[r2SCAN on HSE06 geometries] HfZrO4 in Pc, Al on Zr's site next to Ti on Hf's site, polar orthorhombic phase, Hf and Zr in alternate (001) planes, charge -2, spin 1/2, about C1 symmetry, nucleus: O with 1 Ti at 2.11 Å, 2 Zr at 2.15 to 2.31 Å and 1 Hf at 2.18 Å, 2.11 Å from the atom with the most spin (remark: in a test radical the isotropic part was over 25% off the all-electron value): isotropic ¹⁷O hyperfine coupling a = 0.07 MHz, axial ¹⁷O hyperfine coupling b (A∥ = a + 2b) = -1.79 MHz
[r2SCAN on HSE06 geometries] monoclinic ZrO2 in P21/c, Ti on Zr's site next to interstitial O, charge +1, spin 1/2, about C1 symmetry, nucleus: O with 2 Zr at 2.06 to 2.08 Å and 1 Ti at 2.10 Å, 3.2 Å from the atom with the most spin (remark: in a test radical the isotropic part was over 25% off the all-electron value): isotropic ¹⁷O hyperfine coupling a = -5.33 MHz, axial ¹⁷O hyperfine coupling b (A∥ = a + 2b) = -3.37 MHz